Computed values

At the optB88-vdW//rev-vdW-DF2 level, the dissociation of adsorbed CH<sub>3</sub>CH<sub>2</sub>OH into CH<sub>3</sub>CHOH* and H* on Ru(0001) bearing 2.9 trimethylenemethane per nm² (1.02 nm² cell, tmm: trimethylenemethane) (remark: the same calculation in rev-vdW-DF2 missed its lab check on clean surfaces' barriers) shows an activation barrier from the adsorbed reactant of 1.55 eV, a reverse activation barrier from the separately adsorbed products of 0.85 eV and an energy of the transition state relative to the gas-phase reactant of 1.14 eV. According to rev-vdW-DF2, the decomposition of surface-bound BH<sub>3</sub> to surface-bound BH<sub>2</sub> and H on Mo(321) with 10.8 coadsorbed F atoms per nm² (A = 1.11 nm²) (remark: this method missed its lab check on clean surfaces' barriers; the layer rearranges into a higher form than its reference, and a lower one may exist) has an activation barrier from the adsorbed reactant of 0.25 eV. At the optB88-vdW//rev-vdW-DF2 level, the reaction Rh(MeCp)(chd)* → Rh(cyclo[C(CH2)CHCHCHCH])(chd)* + H* on Rh(211) precovered with 1.7 (MeCp) per nm² (1.78 nm² cell, chd: 1,3-cyclohexadiene) (remark: the same calculation in rev-vdW-DF2 missed its lab check on clean surfaces' barriers; an adsorbed state may be short-lived; the layer has a lower arrangement that the search missed) shows an activation barrier from the adsorbed reactant of 0.73 eV. At the RPBE//rev-vdW-DF2 level, the reaction Ir(EtCp)(chd)* → Ir(cyclo[C(CHCH3)CHCHCHCH])(chd)* + H* on Ir(211) precovered with 5.5 H per nm² (1.82 nm² cell, chd: 1,3-cyclohexadiene) (remark: an adsorbate's ring lies on the surface, and has nearly left its metal) shows an activation barrier from the adsorbed reactant of 0.90 eV. At the rev-vdW-DF2 level, the reaction AlH(CH3)2* → AlH(CH3)* + CH3* on Al-terminated RuAl(100) precovered with 14.9 Al per nm² (1.07 nm² cell) (remark: this method missed its lab check on clean surfaces' barriers; the barrier may be too high, as the path starts above the reactants' lowest state; the layer is metastable; further bonds break past the saddle) shows an activation barrier from the adsorbed reactant of 0.48 eV, a reverse activation barrier from the separately adsorbed products of 0.57 eV, an energy of the transition state relative to the gas-phase reactant of -0.98 eV and an energy of the transition state less that on the clean surface, both relative to the gas of 0.34 eV.